First-principles data

HISS gives MnNi5Zn6 (#71) a net moment of 0.33 μB/atom. MACE-MPA-0 (machine-learned potential) gives a (001) slab of TaW4Mo (#11) (15.5 Å slab) a surface energy of 3.30 J/m2. PET-MAD-S 1.6 (machine-learned potential) predicts that aluminum-site zinc (Zn(Al)) in GaAl2BP4 (#38) (site fraction 1/8) has a substitution energy of 1.11 eV. HISS gives a (100) slab of Cu2CdSiS4 (#121) (13.5 Å slab) a calculated band gap of 2.29 eV. As measured, bulk Cu2CdSiS4 (wurtz-stannite, Pmn21) has a band gap of 2.45 eV (300 K, indirect). optB88-vdW predicts that arsenic-site germanium (Ge(As)) in Nb3AsTe3 (#176) (site fraction 1/6) has a density of states within about 0.4 eV of the Fermi level of 0.449 states/eV per atom. MS0 gives Bi substituting for Ti in Ti3AuH3 (Pm-3n) (1 in 12) (remark: doubtful: it includes the strain energy of another functional's geometry) a substitution energy of 3.23 eV. PBEsol+DMFT gives HfTiNb2Co2Si4 (#8) a largest lasting moment of a d shell in the paramagnet of 0.155 μB, a largest instantaneous moment of a d shell of 1.739 μB and a mass enhancement of the quasiparticles of 1.209. PBEsol+D3 predicts that indium-site zinc (Zn(In)) in SrInP (#156) (site fraction 1/9) has a calculated gap between filled and empty levels of 0.000 eV. HISS predicts that a neutral vacant platinum site (Va(Pt)) (next to 1 P) in Y2Pt6P (#12) (36-site supercell) has a density of states within about 0.4 eV of the Fermi level of 0.298 states/eV per atom. PBEsol+DMFT predicts that a substitutional beryllium dopant (Be(Ni)) in fcc nickel (site fraction 1/27) has a largest lasting moment of a d shell in the paramagnet of 0.296 μB and a largest instantaneous moment of a d shell of 1.040 μB. DFT (LDA) gives TaNiSi (#62) a density of states within about 0.4 eV of the Fermi level of 0.569 states/eV per atom. DFT (LDA) predicts that neutral antisite chromium on the aluminum sublattice (Cr(Al)) in Ti4CrAlN2 (#187) (32-atom supercell, referenced to the pure elements) (remark: doubtful: it includes the strain energy of another functional's geometry) has a defect formation energy of 2.25 eV. DFT-PBEsol gives a (100) slab of La2STe2 (#36) (9.0 Å slab) a surface energy of 0.65 J/m2. DFT (LDA) predicts that the (110) surface of FeNi3P2 (C2/c) (13.5 Å film) has a density of states within about 0.2 eV of the Fermi level of 0.490 states/eV per atom. DFT-HSE06 predicts that NaLiTe (#189) has a calculated widest gap near the Fermi level of 3.072 eV and a calculated gap between filled and empty levels of 3.072 eV. EV93 predicts that a neutral Ge vacancy in Pd6Ge2S (P31m) (27-atom cell) has a density of states within about 0.4 eV of the Fermi level of 0.348 states/eV per atom.